Simulation summary

DFT-PBE predicts that Zr<sub>3</sub>Ta<sub>3</sub>Ga<sub>4</sub> (space group Amm2) (-0.8% biaxial strain parallel to (001)) has an a-axis lattice constant of 3.513 angstrom, a cell length b of 10.03 angstrom, a c lattice constant of 10.25 angstrom, a calculated density of 10.08 g cm⁻³, a ⟨d<sub>NN</sub>⟩ of 2.638 angstrom and a shortest bond length from Ga to its first coordination sphere of 2.496 angstrom.
LAK gives CrPbO<sub>4</sub> (space group Cmmm) a net magnetic moment μ of 0.33 μ_B/atom.
DFT-PBE gives LiCoF<sub>4</sub> (space group P2<sub>1</sub>/c) (FM ordering) a ΔH<sub>f</sub> of -2.16 eV atom⁻¹.
DFT-PBE predicts that Cs<sub>2</sub>MnFeS<sub>4</sub> (space group Imm2) (-2% biaxial strain parallel to (001)) (remark: not the ground state; doubtful) has a density of states within about 0.2 eV of the Fermi energy of 0.304 states/eV per atom and a spin polarisation of the electronic states near the Fermi level of 8.07 %.
DFT-PBE predicts that GaAl7As8 (space group P-4m2) (+1% biaxial strain in the (001) plane) has a total energy per atom referenced to zero strain of 1.531 meV per atom and a mean in-plane stress σ<sub>∥</sub> (positive = tensile) of 1.036 GPa.
DFT-PBE predicts that Ge4 S1 Se1 Te2 (space group P2/m, no. 10) has an average volume per atom of 24.2 Å³/atom.
DFT (LDA) predicts that Ca2BiTaO6 (space group I4/m) (at 2.5 GPa) has an average volume per atom of 13.4 Å³/atom.
DFT-PBEsol predicts that ScInN<sub>2</sub> (space group R-3m) has a ΔH<sub>f</sub> of -0.93 eV atom⁻¹.
DFT-PBEsol gives MgCu<sub>2</sub>ZnO<sub>4</sub> (space group Pm) a ΔH<sub>f</sub> of -1.24 eV atom⁻¹.
DFT-PBE predicts that YSc<sub>6</sub>InN<sub>8</sub> (space group C2/m) ([001] axis strained uniaxially by +0.8%) has a d<sub>max</sub> from N to its first coordination shell of 2.392 angstrom and a mean lateral strain ε<sub>lat</sub> of -0.205 %.
PBE+D4 gives Al<sub>2</sub>TeSe (space group R3m) (remark: doubtful) an electron effective mass m* of 0.39 m_0.
PET-MAD-S 1.6 (machine-learned potential) gives Al<sub>6</sub>P<sub>2</sub>As<sub>3</sub>Sb (space group Cm) ([001] axis strained uniaxially by -0.8%) a total energy per atom referenced to zero strain of 0.625 meV per atom and a σ<sub>uniaxial</sub> (tensile > 0) of -1.092 GPa.